Simulation summary

Experimentally, undoped Ga2O3 (α, corundum, R-3c) has a band gap of 5.1 eV. DD-RSH-CAM gives a substitutional Bi impurity at the Ga site in corundum-type gallia (1 out of 16) a calculated widest gap near the Fermi level of 4.115 eV and a calculated gap between filled and empty levels of 4.115 eV.